Computed values

K4Ru(NO2)6 (R-3) | r²SCAN | in-plane electron effective mass m*_ab 14 m0 | electron effective mass m_e* along the c direction 7.5 m0
NaInCr4S8 (F-43m) | r²SCAN | energy above the hull (EAH) 8 meV/atom | energy of cohesion 3.99 eV per atom | ρ 3.62 g/cc
YMnGeO5 (P-1) | r2SCAN+U | elastic modulus c11 230 GPa | elastic modulus c12 108 GPa | elastic modulus c13 82.2 GPa | elastic modulus c22 256 GPa | elastic modulus c23 94.6 GPa | elastic modulus c33 250 GPa
Ag4AuGa (Amm2) | r²SCAN | minimum Ag–Ga interatomic distance 2.83 Å | Ag–Ag nearest-neighbor distance 2.84 Å | minimum Ag–Au interatomic distance 2.89 Å
NaV2Cl6 (C2/m) | HSE06 | calculated band gap 1.02 eV
Tl3U2TiSe6 (C2/m) | r2SCAN+rVV10 | minimum Ti–Se interatomic distance 2.71 Å | minimum U–Se interatomic distance 2.89 Å | minimum Tl–Se interatomic distance 3.25 Å
K3MnO3Se (R3c) | r²SCAN | Néel temperature T_N 4.7 K | molecular-field ordering temperature 6.5 K | Curie-Weiss temperature θ_CW -1.6 K | width of the magnon spectrum 2.3 meV | maximum magnon velocity v_max 1.1 km s⁻¹ | minimum spin-wave velocity 0.52 km s⁻¹
MnIr7 (Fm-3m) | r²SCAN | magnitude of the Mn spin magnetic moment with spin-orbit coupling 3.61 Bohr magnetons
Ti2GeN (R-3m) | r²SCAN | Bader volume averaged over Ti sites 9.5 Å3 | Bader volume averaged over Ge sites 21.3 Å3 | Bader volume averaged over N sites 11.5 Å3
Zr3Ta (Pmmn) | r²SCAN | unscreened intraband plasma energy 3.99 eV | minimum principal-axis bare plasma energy ħω_p,min 3.90 eV | lowest plasmon energy ħω_pl 17.34 eV | Q_LSP (−ε′/ε″) at 633 nm 0.21 | absorptance averaged over the solar spectrum in the opaque limit 37 % | fraction of daylight transmitted by a 10-nm-thick film 25 %
MgIn4Ga (Pmmm) | r²SCAN | imaginary part of the interband dielectric function at 0.5 eV 124 | imaginary part of the interband dielectric function at 0.75 eV 110 | imaginary part of the interband dielectric function at 1 eV 74 | imaginary part of the interband dielectric function at 1.25 eV 54 | imaginary part of the interband dielectric function at 1.5 eV 44 | imaginary part of the interband dielectric function at 2 eV 19
Cm2CF2 (P-3m1) | HSE06 | calculated minimum direct energy gap 1.75 eV | calculated E_gap with SO coupling 1.57 eV
YScCTe (P-3m1) | r²SCAN | electron occupation of the 5p subshell per tellurium atom 4.6 | occupied Te 5p band center relative to the Fermi level -3.21 eV
Pd7Sb3 (C2/m) | r²SCAN | formation energy from the elements -0.37 eV per atom
CrCo6Ga5 (Cmmm) | r²SCAN | elastic modulus c44 122 GPa | elastic modulus c55 130 GPa | elastic modulus c66 46.2 GPa
ScMo2B2 (P4/mbm) | r²SCAN | average imaginary part of the interband relative permittivity (800–2500 nm) 22